Simulation summary

| crystal | space group | method | remark | result | measured |
|---|---|---|---|---|---|
| Mg-In-Ga compound MgInGa2 | No. 123 | r²SCAN | - | interband contribution to ε2 at 0.5 eV 96; interband contribution to ε2 at 0.75 eV 122; interband contribution to ε2 at 1 eV 76; interband contribution to ε2 at 1.25 eV 52; interband contribution to ε2 at 1.5 eV 32; interband contribution to ε2 at 2 eV 17 | - |
| Hf3Fe4Al | P4/mmm | r²SCAN | metallic, and in good metals electrons carry most of the heat | B/G 1.95; longitudinal sound velocity 4.85 km s⁻¹; shear wave velocity 2.67 km s⁻¹; Debye-averaged speed of sound 2.98 km s⁻¹; characteristic Debye temperature Θ 360 K; κph,min 0.93 W m⁻¹ K⁻¹ | - |
| AgTa4Se6S2 | C2/m | r2SCAN+rVV10 | - | formation energy per atom -0.9 eV/atom | - |
| La-Ir-Ga compound LaIrGa | No. 62 | r²SCAN | - | ρλ product along the least favorable axis 34.3 ×10⁻¹⁶ Ω m² | - |
| Sc3N2 | R-3m | r²SCAN | - | interband contribution to ε2 at 3 eV 4.6; interband contribution to ε2 at 5 eV 7.0 | - |
| Fe-Ni compound FeNi3 | No. 59 | r²SCAN | - | μ_0M_s 1.38 T; degree of spin polarisation at the Fermi energy -61 % | FeNi3 (phase not stated): saturation magnetisation 1.22 T |
| Ca-Rh-Zn compound Ca3Rh7Zn2 | No. 166 | r²SCAN | - | Fermi-level DOS projected onto Ca 3d orbitals (per eV per Ca atom) 0.12; Fermi-level DOS projected onto Rh 4d orbitals (per eV per Rh atom) 1.01; Fermi-level DOS projected onto Zn 3d orbitals (per eV per Zn atom) 0.021 | - |
| Sr5Pd2Ag | I4/mcm | r²SCAN | - | hyperbolic bandwidth 0.00 eV; ⟨ε2^inter⟩ (800–2500 nm) 28 | - |
| chromium titanium vanadium oxide (CrTiVO6) | No. 102 | r2SCAN+U | - | occupation n_2p per O atom 4.9; oxygen 2p band centre (filled states only, valence band top at zero) -3.65 eV | - |
| Ti-Ni-In compound Ti2Ni9In | No. 123 | r²SCAN | - | hyperbolic bandwidth 0.00 eV; ⟨ε2^inter⟩ (800–2500 nm) 47 | - |
| cesium cadmium bromide (Cs2Cd3Br8) | No. 12 | HSE | - | calculated band gap 4.1 eV | - |
| C4H6MnO5 | No. 33 | r2SCAN+U+rVV10 | - | occupation n_3d per Mn atom 5.2; manganese 3d band centre (filled states only, valence band top at zero) -2.12 eV; occupation n_1s per H atom 0.5; hydrogen 1s band centre (filled states only, valence band top at zero) -5.75 eV; occupation n_2p per C atom 2.3; carbon 2p band centre (filled states only, valence band top at zero) -5.83 eV | - |